DFT results

[r2SCAN with HSE06 band edges] K2NiF4-type SnSr2O4 [I4/mmm, tetragonal], O_i, in the growth environment that most promotes this defect: formation energy with Fermi level in mid gap = 1.65 eV
[r2SCAN+rVV10 with HSE06 band edges] AlGaSb2 [P-4m2, tetragonal], Si_Ga, in the growth environment that most promotes this defect: formation energy with Fermi level in mid gap = 0.76 eV
[r2SCAN+U] MnLaSbO6 (11-20) surface [P312, trigonal], top layer O, then O and O, from the bulk band edges: ionization potential = 7.38 eV
[HSE] V3LaO9 (010) surface [P2_1/m, monoclinic], top layer O, then V, from the bulk band edges: ionization potential = 8.80 eV
[r2SCAN+U+rVV10] NiAg3Cl8 [C2/m, monoclinic]: exfoliation energy = 14.1 meV/Å², exfoliation energy = 57 meV/atom, layer states at Fermi level = 0.36 per eV per atom, layer work function = 7.01 eV, layer net moment = 4.78 μB per formula unit
[r²SCAN] Rh2Al5 [P63/mmc], (0001) surface, ending in half a plane of Al over 3 Al: surface energy = 1.47 J/m²
[r²SCAN] Zn3Zr3C (111) surface [Fd-3m, cubic], top layer 3 Zr, then ZnC3 and, on the other side, top layer 3 Zn, then 3 Zr: mean surface energy = 1.84 J/m², mean tensile surface stress averaged over directions = 2.2 N/m
[r²SCAN] Al3Pd4MgLa2 (001) surface [P-4m2, tetragonal], top layer Pd, then MgAl: work function = 3.99 eV